Simulation summary

compound & space group & case & method & remark & result \\
\hline
wurtzite ZnO & P63mc & Sn on Zn's site, charge +2, no free-carrier scattering, averaged over directions & PBEsol (partly with r2SCAN force constants) + T-matrix and Boltzmann transport & the same calculation in r2SCAN missed its lab check on dopants that give free carriers; the defect's scattering is probably a little low; the change in the bonds probably reaches beyond the atoms calculated & phononic thermal conductivity at 300 K with 1 × 10¹⁷ defects per cubic centimeter 46.4 W/m-K; lattice thermal conductivity at 300 K for a defect concentration of 1 × 10¹⁸ cm⁻³ 46.1 W/m-K; phonon thermal conductivity at 300 K and a defect density of 1 × 10¹⁹ cm⁻³ 43.6 W/m-K; κ_latt(300 K) at a defect concentration of 1×10²⁰ cm⁻³ 32.2 W/m-K; lattice thermal conductivity at 300 K for a defect concentration of 1 × 10²¹ cm⁻³ 13.9 W/m-K \\
magnesium oxide (MgO) & - & point defect N(O), charge state q = 0, spin S = 1/2, defect density 1×10²⁰ cm⁻³ & HSE06 (partly with r2SCAN force constants) + T-matrix and Boltzmann transport & the same calculation in r2SCAN missed its lab check; leaves out scattering by the defect's spin or reorientation; the change in the bonds probably reaches beyond the atoms calculated & κL (300 K, defect mass perturbation only) 54.8 W/m-K; lattice thermal conductivity at 300 K with defect scattering from force-constant changes only 46.0 W/m-K \\
aluminum antimonide (AlSb) & - & Sb vacancy, charge state +3, free-carrier scattering neglected & HSE06 (partly with r2SCAN force constants) + T-matrix and Boltzmann transport & the same calculation in r2SCAN missed its lab check on dopants that give free carriers; the defect's scattering is probably a little low; a lower structure may have been missed; this charge state may not be the stable one & phononic thermal conductivity at 300 K with 1 × 10¹⁷ defects per cubic centimeter 68.0 W/m-K; lattice thermal conductivity at 300 K for a defect concentration of 1 × 10¹⁸ cm⁻³ 63.5 W/m-K; phonon thermal conductivity at 300 K and a defect density of 1 × 10¹⁹ cm⁻³ 41.0 W/m-K; κ_latt(300 K) at a defect concentration of 1×10²⁰ cm⁻³ 13.8 W/m-K \\
wurtzite GaN & P63mc & Sc on Ga's site, neutral, 1e20 defects/cm³, averaged over directions & HSE06 (partly with r2SCAN force constants) + T-matrix and Boltzmann transport & the same calculation in r2SCAN missed its lab check; from a small supercell, whose images affect the defect strongly & κL (300 K, defect mass perturbation only) 201 W/m-K; lattice thermal conductivity at 300 K with defect scattering from force-constant changes only 182 W/m-K \\
gallium arsenide (GaAs) & - & point defect P(i), charge state +1, free-carrier scattering neglected & PBEsol (partly with r2SCAN force constants) + T-matrix and Boltzmann transport & the same calculation in r2SCAN missed its lab check on dopants that give free carriers; the defect's scattering is probably a little low; from a small supercell, whose images affect the defect strongly & phononic thermal conductivity at 300 K with 1 × 10¹⁷ defects per cubic centimeter 35.8 W/m-K; lattice thermal conductivity at 300 K for a defect concentration of 1 × 10¹⁸ cm⁻³ 34.4 W/m-K; phonon thermal conductivity at 300 K and a defect density of 1 × 10¹⁹ cm⁻³ 27.3 W/m-K; κ_latt(300 K) at a defect concentration of 1×10²⁰ cm⁻³ 13.9 W/m-K; lattice thermal conductivity at 300 K for a defect concentration of 1 × 10²¹ cm⁻³ 4.90 W/m-K \\
alpha-Al2O3 & R-3c & F on O's site, charge +1, no free-carrier scattering, 1e20 defects/cm³, averaged over directions & HSE06 (partly with r2SCAN force constants) + T-matrix and Boltzmann transport & the same calculation in r2SCAN missed its lab check on dopants that give free carriers; the defect's scattering is probably a little low & lattice thermal conductivity at 300 K with defect scattering from force-constant changes only 35.1 W/m-K \\
indium phosphide (InP) & - & point defect H(P), q = +2, H relaxed off-site, no electron–phonon scattering & HSE06 (partly with r2SCAN force constants) + T-matrix and Boltzmann transport & the same calculation in r2SCAN missed its lab check on dopants that give free carriers; the defect's scattering is probably a little low & phononic thermal conductivity at 300 K with 1 × 10¹⁷ defects per cubic centimeter 69.8 W/m-K; lattice thermal conductivity at 300 K for a defect concentration of 1 × 10¹⁸ cm⁻³ 59.0 W/m-K; phonon thermal conductivity at 300 K and a defect density of 1 × 10¹⁹ cm⁻³ 35.9 W/m-K; κ_latt(300 K) at a defect concentration of 1×10²⁰ cm⁻³ 16.5 W/m-K; lattice thermal conductivity at 300 K for a defect concentration of 1 × 10²¹ cm⁻³ 6.21 W/m-K \\
alpha-Ga2O3 & R-3c & Y on Ga's site, neutral, averaged over directions & PBEsol (partly with r2SCAN force constants) + T-matrix and Boltzmann transport & the same calculation in r2SCAN missed its lab check & phononic thermal conductivity at 300 K with 1 × 10¹⁷ defects per cubic centimeter 15.2 W/m-K; lattice thermal conductivity at 300 K for a defect concentration of 1 × 10¹⁸ cm⁻³ 15.2 W/m-K; phonon thermal conductivity at 300 K and a defect density of 1 × 10¹⁹ cm⁻³ 15.0 W/m-K; κ_latt(300 K) at a defect concentration of 1×10²⁰ cm⁻³ 13.4 W/m-K; lattice thermal conductivity at 300 K for a defect concentration of 1 × 10²¹ cm⁻³ 8.95 W/m-K \\
3C-SiC & F-43m & Ir on Si's site, charge +1, no free-carrier scattering, 1e20 defects/cm³ & HSE06 (partly with r2SCAN force constants) + T-matrix and Boltzmann transport & the same calculation in r2SCAN missed its lab check on dopants that give free carriers; from a small supercell, whose images affect the defect strongly & κL (300 K, defect mass perturbation only) 178 W/m-K \\
aluminum nitride (AlN) & - & point defect P(i), charge -1, defect conc. 1E20 cm-3, w/o free-carrier scattering & PBEsol (partly with r2SCAN force constants) + T-matrix and Boltzmann transport & the same calculation in r2SCAN missed its lab check on dopants that give free carriers; the defect's scattering is probably a little low & in-plane (⊥ c) lattice thermal conductivity at 300 K 79.2 W/m-K; lattice thermal conductivity along the c axis at 300 K 85.1 W/m-K \\
zinc-blende BP & F-43m & - & PBEsol (partly with r2SCAN force constants) + Boltzmann transport (3- and 4-phonon and isotope scattering) & only informally compared with measurements & LTC at 300 K with a 20 nm boundary MFP 33.4 W/m-K; LTC at 300 K with a 100 nm boundary MFP 104 W/m-K; LTC at 300 K with a 1000 nm boundary MFP 280 W/m-K \\
monoclinic HfO2 & P21/c & Nb on Hf's site, charge +1, no free-carrier scattering, 1e20 defects/cm³, averaged over directions & PBEsol (partly with r2SCAN force constants) + T-matrix and Boltzmann transport & the same calculation in r2SCAN missed its lab check on dopants that give free carriers; the host's anharmonic force constants fit less well than usual & κL (300 K, defect mass perturbation only) 12.7 W/m-K \\